First-principles data

a-HfO2 with an OH site density of 6.7 sites/nm², reaction Ru(tmm)(CO)3 → Ru(tmm)(CO)2* + CO (Ru(tmm)(CO)3 = tricarbonyl(trimethylenemethane)ruthenium) at a full inhibitor layer of butylphosphonic acid (bound by BuPO3H2 + OH* → PC4H10O3* + H2O; 3.3 per nm²), less one molecule per cell,, 1.19 nm² cell, gas at 10 Pa by transition-state theory on optB88-vdW//r2SCAN+rVV10 (remark: not checked against measurements; an unconfirmed saddle; one patch of a glass that a learned potential made; with estimated vibrations) -> lg(k/s⁻¹) for the reaction starting from the adsorbed state, 250 °C -7.4
reaction Ti(N(CH3)2)2Cl2* + H* → Ti(N(CH3)2)Cl2* + HN(CH3)2* on Al-terminated γ-TiAl(110) by rev-vdW-DF2 (remark: this method missed its lab check) -> transition-state energy relative to the separately adsorbed reactants 1.60 eV
MgO (Fm-3m), recoiling Mg atom, bonded to 6 O, 184-atom cell at 0 K, kicked about 3° off [211], 37° from pointing at a bonded neighbour, on a line that passes 1.1 Å from the O atom 3.5 Å ahead, one trajectory after a recoil of 56.3 eV by r2SCAN molecular dynamics -> kinetic energy of the primary knock-on atom at 33.93 fs 1.49 eV, kinetic energy of the primary knock-on atom at 51.24 fs 0.62 eV, kinetic energy of the primary knock-on atom at 76.84 fs 0.24 eV, kinetic energy of the primary knock-on atom at 116.6 fs 0.04 eV, kinetic energy of the primary knock-on atom at 171.35 fs 0.04 eV, kinetic energy of the primary knock-on atom at 257.59 fs 2.10 eV
two-atom system of uncharged Be and Nb in free space, lowest electronic state found, spin-unrestricted by scalar-relativistic r2SCAN -> 2M_S at R = 0.8 Å 1, 2M_S at R = 0.9 Å 1, 2M_S at R = 1 Å 1, 2M_S at R = 1.1 Å 1, 2M_S at R = 1.2 Å 1, 2M_S at R = 1.3 Å 1
pristine Cu(111) surface, reaction AlMe3 → AlMe2* + Me* (dissociative adsorption), 0.88 nm² cell by rev-vdW-DF2//r2SCAN+rVV10 (remark: not checked against measurements) -> adsorption energy of the reactant before it reacts (negative values mean binding) -0.74 eV, product energy referenced to the separated reactants -0.71 eV
reaction Co(iPr-dad)2* → Co(CH3CH(CH3)NCHCNCH(CH3)CH3)(iPr-dad)* + H* on Co/Si-terminated CoSi(100), iPr-dad: 1,4-diisopropyl-1,4-diazabutadiene by harmonic transition-state theory on r2SCAN+rVV10//rev-vdW-DF2 (remark: the same calculation in rev-vdW-DF2 missed its lab check on barriers; the energy of spin polarization is rev-vdW-DF2's; the slab's lower magnetic state isn't used) -> log10 of the site-normalized backward rate constant in s⁻¹ at unit coverages, 300 °C -12.2, reactive sticking coefficient at 300 °C (log10) 0.0
amorphous In-Ga-Zn oxide (In:Ga:Zn = 1:2:1), O atom (bonded to 1 In and 3 Zn; 3.36 Å from the defect) at an O vacancy (charge +2; the missing O was bonded to 1 In, 1 Ga and 1 Zn; nearest metals Zn at 2.1 Å, Ga at 2.7 Å, In at 2.9 Å, Zn at 3.4 Å and Ga at 3.5 Å) by r2SCAN (remark: not checked against measurements; a learned potential made the glass; includes a lasting rearrangement of the glass; without the cell's charged background, about 0.2 eV higher per unit of positive charge; with the core hole its sign may differ) -> initial-state O 1s core-level shift (CLS) from the mean O binding energy in the defect-free film 0.22 eV, initial-state ΔBE(O 1s) vs. the same atom without the defect 0.14 eV
tBuCOOH adsorbed on TiN(111), with a full layer of O in the places of the next N, coverage 1.08 per nm², reacted: split into C5H9O2 (on Ti) and H (on O), 1 O-H bond opened by rev-vdW-DF2 (remark: not checked against measurements; an idealized termination; other products may be lower) -> adsorption energy of the reacted state relative to the gas-phase molecule (negative if exothermic) -1.18 eV
tetragonal perovskite BaTiO3, point defect Rh_Ti by HSE06 (remark: the perfect host is probably unstable at 0 K; less sure for a partly filled d or f shell; a charge may not be stable; the carriers may be the host's own; the host's gap is unsure) -> charge-state transition level (3+/2+) referenced to the VBM 0.18 eV, charge-state transition level (3+/2+) under the CBM 3.18 eV
amorphous Si3N4 with 4.3 NH2 and 4.3 NH per nm², MoOF4 adsorbed on a full inhibitor layer of acetic acid (bound by AcOH + NH2* → C2H3O2* + NH3; 4.3 per nm²), less one molecule per cell,, 1.16 nm² cell, gas at 10 Pa by transition-state theory on rev-vdW-DF2//r2SCAN+rVV10 (remark: not checked against measurements; one patch of a glass that a learned potential made; the slab has a lower form; with estimated vibrations) -> log₁₀ of the equilibrium fractional surface coverage of the undissociated molecule at 400 °C, reactions excluded -5.1
dicobalt hexacarbonyl tert-butylacetylene adsorbed on bare α-Al2O3(0001), coverage 0.73 per nm², intact by r2SCAN+rVV10 (remark: a bond of the surface opens) -> largest change in cobalt-cobalt bond length on adsorption 0.031 Å
Ti-doped t-ZrO2 (P42/nmc, 6.25% Ti on cation sites), clamped to the polar phase's (001) plane at -1% biaxial strain, in its own lowest orientation, one quasi-random Zr30Ti2O64 cell by r2SCAN+rVV10 -> effective number of nearest neighbors of Ti 4.3, mean bond distance of Ti to its bonded neighbours 1.897 Å, effective number of nearest neighbors of Zr 6.6, mean bond distance of Zr to its bonded neighbours 2.142 Å, effective number of nearest neighbors of O 3.2, mean bond distance of O to its bonded neighbours 2.122 Å
oxygen vacancy (V_O) in amorphous indium gallium oxide with In:Ga = 1:2, mean over 6 sites with 3 Ga around the O site by HSE06 (remark: a learned potential made the glass; not checked against measurements; the RPA puts such levels lower in energy; some of its traps are shallow in r2SCAN, and may ionise in a larger cell) -> charge-state transition level (2+/0) under the CBM -0.08 eV, EC − ε(+2/0) after any downhill hop in each charge state -0.19 eV, depth of the +2/0 charge-transition level below the conduction-band minimum, same site for both charge states -0.01 eV
H-Si(111) surface, reaction BCl3(g) + H* → BCl2* + HCl(g) (exchange with a surface group; the two bonds swap partners) at a surface Si atom, 1.15 nm² cell by transition-state theory on HSE06-D3(BJ)//r2SCAN+rVV10 with a CCSD(T) cluster correction (remark: not checked against measurements) -> lg(r/s⁻¹) per vacant site for reaction from the gas phase at 400 °C and 1 Torr -9.6, lg(r/s⁻¹) per vacant site for reaction from the gas phase at 600 °C and 1 Torr -6.8, lg(r/s⁻¹) per vacant site for reaction from the gas phase at 800 °C and 1 Torr -5.0, lg(r/s⁻¹) per vacant site for reaction from the gas phase at 1000 °C and 1 Torr -3.8, lg(k/s⁻¹) for passage over the barrier from the adsorbed state at 400 °C -1.2, lg(k/s⁻¹) for passage over the barrier from the adsorbed state at 600 °C 1.9
GaN (space group P63mc) with 2.08% Ge occupancy of the N sites (9.2×10²⁰ Ge atoms per cm³), periodic array of neutral dopants, at the undoped r2SCAN lattice, no spin-orbit coupling by TASK on r2SCAN geometries (remark: not checked against measurements; the valence band edge is ill-defined) -> computed mean energy of the minority-spin in-gap impurity band above the valence band maximum 1.06 eV, computed bottom of the dopant-induced minority-spin band in the bandgap, referenced to the top of the valence band 0.83 eV, computed E_top − E_VBM of the minority-spin in-gap impurity band 1.22 eV, minority-spin in-gap impurity band filling 67 %, Ge character of the minority-spin in-gap impurity band 30 %, total projected weight on Ge's neighbors of the in-gap impurity states in the minority spin channel 24 %
C (Fd-3m), in tension along [110], other stresses relaxed by r2SCAN (remark: past the first instability in r2SCAN) -> smallest Christoffel matrix eigenvalue ρv² over all directions at 20% tensile strain -21.2 GPa